With r2SCAN + one-dimensional multiphonon theory with HSE06 coupling, we obtain for a pair made of a tantalum atom occupying a hafnium lattice site and hydrogen in an interstitial position in ordered Hf₀.₅Zr₀.₅O₂ [#7] (spin state with total moment 0 μB for defect charge +2 and 1 μB for defect charge +1) (remark: one charge is never the lowest (negative U); the pair isn't bound at some charges; from an extrapolated curve; near or past the s-wave limit, so it only shows fast capture; such values missed their lab check badly, and real capture can be far faster) a direct multiphonon-emission cross section for conduction-band electron capture at 300 K, q = +2 of 1.3e-13 cm². With HSE06 + one-dimensional multiphonon theory, we obtain for a pair made of a sulfur atom occupying a carbon lattice site and nitrogen in an interstitial position in 4H-SiC (C(h) site, total magnetization 1 μ_B (q = 0) and 0 μ_B (q = -1), metastable structure at q = 0) (remark: one charge is never the lowest (negative U); such values missed their lab check badly, and real capture can be far faster) a direct multiphonon-emission cross section for conduction-band electron capture at 300 K, q = 0 of 1.7e-18 cm², a direct multiphonon-emission cross section for conduction-band electron capture at 150 K, q = 0 of 1.2e-18 cm², a direct multiphonon-emission cross section for conduction-band electron capture at 450 K, q = 0 of 3.2e-18 cm², an electron capture coefficient Cn at 300 K by direct multiphonon capture, initial charge state 0 of 3.3e-11 cm³/s and an apparent activation energy for thermally activated electron capture, from σn(T) near 300 K, capture at charge 0 of 0.03 eV. With DD-r2SCAN + one-dimensional multiphonon theory with HSE06 coupling, we obtain for a nitrogen atom occupying an oxygen lattice site in anatase TiO₂ (overall spin moment 1 μB when the defect charge is +2, 0 μB when it is +1, metastable arrangement when it is +2) (remark: one charge is never the lowest (negative U); other routes probably dominate; such values missed their lab check badly, and real capture can be far faster) a direct multiphonon-emission cross section for conduction-band electron capture at 300 K, q = +2 of 9.6e-17 cm². Calculations on oxygen in an interstitial position in aluminum nitride (AlN) (overall spin moment 1 μB when the defect charge is -1, 0 μB when it is -2, metastable arrangement when it is -2) with HSE06 + one-dimensional multiphonon theory (remark: one charge is never the lowest (negative U); one vibration describes it poorly; other routes probably dominate; such values missed their lab check badly, and real capture can be far faster) yield a direct non-radiative multiphonon capture cross-section for holes at 300 K, defect initially in charge state -2 of 3e-20 cm², a direct non-radiative multiphonon capture cross-section for holes at 150 K, defect initially in charge state -2 of 3.1e-20 cm², a direct non-radiative multiphonon capture cross-section for holes at 450 K, defect initially in charge state -2 of 5.1e-20 cm², a Cp (300 K, direct multiphonon capture, defect charge q = -2 before capture) of 2.8e-13 cm³/s and an Ea(σp) near 300 K, q = -2 before capture of 0.02 eV. Calculations on a pair made of a niobium atom occupying a hafnium lattice site and hydrogen in an interstitial position in baddeleyite-type HfO₂ (overall spin moment 1 μB when the defect charge is -1, 2 μB when it is -2, metastable arrangement when it is -1) with HISS + one-dimensional multiphonon theory with HSE06 coupling (remark: the pair isn't bound at some charges; such values missed their lab check badly, and real capture can be far faster) yield a direct multiphonon-emission cross section for conduction-band electron capture at 300 K, q = -1 of 3.2e-17 cm². Calculations on a pair made of a lithium atom occupying a zinc lattice site and fluorine in an interstitial position in indium gallium zinc oxide (InGaZnO₄) [#10] (ordered cations, spin moment of 4 μB in the +2 charge state and 3 μB in the +1 charge state) with HSE06 + one-dimensional multiphonon theory (remark: the same atoms are lower as another defect; the carrier changes its orbital on the way; from an extrapolated curve; other routes probably dominate; such values missed their lab check badly, and real capture can be far faster) yield a direct multiphonon-emission cross section for conduction-band electron capture at 300 K, q = +2 of 1.4e-20 cm², a direct multiphonon-emission cross section for conduction-band electron capture at 150 K, q = +2 of 3.3e-22 cm², a direct multiphonon-emission cross section for conduction-band electron capture at 450 K, q = +2 of 1.9e-19 cm², an electron capture coefficient Cn at 300 K by direct multiphonon capture, initial charge state +2 of 3.2e-13 cm³/s and an apparent activation energy for thermally activated electron capture, from σn(T) near 300 K, capture at charge +2 of 0.17 eV. Calculations on a pair made of a hafnium atom occupying a gallium lattice site and a missing gallium atom in beta-Ga₂O₃ (Ga sites with 4 O ligands, mean bond length 1.84 Å, and 4 O ligands, mean bond length 1.84 Å, net spin moment 2 μB when the charge is +2 and 1 μB when it is +1) with r2SCAN + one-dimensional multiphonon theory with HSE06 coupling (remark: the spin is unsure; one charge is never the lowest (negative U); the pair isn't bound at some charges; one vibration describes it poorly; from an extrapolated curve; other routes probably dominate; such values missed their lab check badly, and real capture can be far faster) yield a direct multiphonon-emission cross section for conduction-band electron capture at 300 K, q = +2 of 6.5e-17 cm². Calculations on a nitrogen atom occupying an oxygen lattice site in zircon (ZrSiO₄) (spin state with total moment 1 μB for defect charge 0 and 0 μB for defect charge -1) with HISS + one-dimensional multiphonon theory with HSE06 coupling (remark: other routes probably dominate; such values missed their lab check badly, and real capture can be far faster) yield a direct non-radiative multiphonon capture cross-section for holes at 300 K, defect initially in charge state -1 of 5.5e-19 cm². Calculations on a pair made of silicon on the nitrogen site and hydrogen in an interstitial position in beta-Si₃N₄ (N site, CN = 3 (Si), d_avg = 1.73 Å, M = 0 μB (q = +2), 1 μB (q = +1), metastable at q = +1) with HSE06 + one-dimensional multiphonon theory (remark: one charge is never the lowest (negative U); the pair isn't bound at some charges; such values missed their lab check badly, and real capture can be far faster) yield a direct non-radiative multiphonon capture cross-section for holes at 300 K, defect initially in charge state +1 of 3.6e-23 cm², a direct non-radiative multiphonon capture cross-section for holes at 450 K, defect initially in charge state +1 of 4.4e-22 cm², a Cp (300 K, direct multiphonon capture, defect charge q = +1 before capture) of 4.2e-16 cm³/s and an Ea(σp) near 300 K, q = +1 before capture of 0.15 eV. With r2SCAN + one-dimensional multiphonon theory with HSE06 coupling, we obtain for a rhodium atom occupying a tin lattice site in rutile SnO₂ [#136] (spin state with total moment 2 μB for defect charge +1 and 1 μB for defect charge 0) (remark: other routes probably dominate; depends on where the coupling is taken; such values missed their lab check badly, and real capture can be far faster) a direct non-radiative multiphonon capture cross-section for holes at 300 K, defect initially in charge state 0 of 4.4e-20 cm². With HISS + one-dimensional multiphonon theory with HSE06 coupling, we obtain for In on Si's site next to S on Si's site in diamond cubic Si [Fd-3m] (net spin 0 μB at charge +1 and 1 μB at charge 0) (remark: from an extrapolated curve; other routes probably dominate; such values missed their lab check badly, and real capture can be far faster) a direct multiphonon-emission cross section for conduction-band electron capture at 300 K, q = +1 of 6.9e-15 cm². With HSE06 + one-dimensional multiphonon theory, we obtain for a technetium atom occupying a zirconium lattice site in monoclinic ZrO₂ [#14] (spin state with total moment 0 μB for defect charge +3 and 1 μB for defect charge +2) (remark: the host also self-traps holes; other routes probably dominate; the repulsion is overstated; such values missed their lab check badly, and real capture can be far faster) a direct non-radiative multiphonon capture cross-section for holes at 300 K, defect initially in charge state +2 of 9.5e-22 cm², a direct non-radiative multiphonon capture cross-section for holes at 150 K, defect initially in charge state +2 of 4.4e-23 cm², a direct non-radiative multiphonon capture cross-section for holes at 450 K, defect initially in charge state +2 of 3.7e-21 cm², a Cp (300 K, direct multiphonon capture, defect charge q = +2 before capture) of 6.1e-15 cm³/s and an Ea(σp) near 300 K, q = +2 before capture of 0.10 eV.